First-principles data

## PdF$_{4}$ (palladium tetrafluoride), two-dimensional crystal
DFT (r2SCAN) results
work function: 9.6 eV

## monoclinic MgPbBr$_{4}$ (P2/m), two-dimensional crystal, 2-layer-thick film
r2SCAN+rVV10 results
CBM effective mass: 0.38 m_e

## orthorhombic Ga$_{5}$P$_{2}$AsSb$_{2}$ (Imm2), (100) surface, slab thickness = 8.1 Å
WC results
remark: doubtful: it includes the strain energy of another functional's geometry
surface energy: 0.6 J/m²

## PdTl2Br2Cl4 (I4/mmm)
DFT (r2SCAN) results
formation energy: -0.9 eV per atom

## CrB-type HfAl, (110) surface, slab thickness = 9.3 Å
vdW-DF-cx results
work function: 3.3 eV

## cubic perovskite cesium strontium fluoride, K$_{\mathrm{Sr}}$, 1 out of 8
r2SCAN+D3(BJ) results
substitution energy E$_{sub}$: 7.4 eV

## hexagonal Ag$_{3}$Te (P6$_{3}$/mmc), (0001) surface, slab thickness = 9.5 Å
optB86b-vdW results
work function: 4.5 eV

## hexagonal Ti$_{4}$SiC$_{2}$S (P-6m2), (11-20) surface, slab thickness = 6.2 Å
hybrid DFT (HSE06) results
remark: doubtful: it includes the strain energy of another functional's geometry
surface energy: 2.5 J/m²

## InAs (indium arsenide), Si$_{\mathrm{As}}$, 1 out of 16
DFT (r2SCAN) results
lattice parameter along the a axis: 6.102 Å
average distance from the dopant site to its 4 nearest neighbors: 2.569 Å
lattice volume change on a per-atom basis: -0.237 %

## cubic WIrO$_{6}$ (Fm-3m), Mo$_{\mathrm{W}}$, 1 out of 4
DFT-PBEsol results
remark: doubtful: the cells may be in different spin or electronic states, so their differences needn't come from the stated change
mean density of states in a window of roughly ±0.4 eV centred on E$_{F}$: 0.466 states/eV per atom

## TaAlSi (P3212), (0001) surface, 11.2 Å film
DFT-PBEsol results
work function: 4.1 eV

## Nb2CoAl3 (P63/mmc)
SevenNet-l3i5 (machine-learned potential) results
arithmetic mean of the Voigt and Reuss shear moduli: 78.01 GPa
Young's modulus E in the Hill approximation: 201.1 GPa
c$_{11}$: 253.8 GPa
c$_{12}$: 108.2 GPa
c$_{13}$: 99.49 GPa
c$_{33}$: 312.2 GPa

## monoclinic Pd$_{3}$Rh$_{4}$PtAg$_{4}$ (Cm)
MACE-MPA-0 (machine-learned potential) results
arithmetic mean of the Voigt and Reuss shear moduli: 55.71 GPa
Young's modulus E in the Hill approximation: 148.5 GPa
Γ-point frequency of the computational cell's topmost phonon branch: 199.5 cm-1
ΔH$_{mix}$ relative to RhPtAg (P2/m) and PdRhAg (P2/m): -3.360 meV/atom
Poisson's ratio (Voigt–Reuss–Hill average): 0.333
polycrystalline longitudinal sound velocity: 4.324 km s⁻¹

## tetragonal Co$_{3}$Zn (P4/mmm), (110) surface, slab thickness = 7.1 Å
hybrid DFT (HSE06) results
remark: doubtful: the cells may be in different spin or electronic states, so their differences needn't come from the stated change
mean density of states in a window of roughly ±0.2 eV centred on E$_{F}$: 0.263 states/eV per atom
spin polarization near the Fermi level: 14.03 %
largest local spin magnetic moment μ$_{spin}$: 2.258 μB

## rhombohedral MoPd$_{3}$Se$_{8}$ (R-3)
DFT (r2SCAN) results
remark: doubtful: a missing or small moment may come from starting with too little spin, or none
mass density: 7.298 g/cm^3
mean nearest-neighbor separation: 2.510 Å
lattice parameter along the a axis: 8.792 Å
length of lattice vector c: 10.68 Å
average distance d$_{avg}$ from Mo to the 6 nearest atoms: 2.507 Å

## tetragonal Pt$_{8}$Ni (I4/mmm), (100) surface, slab thickness = 4.1 Å
DFT-PBEsol results
remark: doubtful
net spin moment: 0.4 μB/atom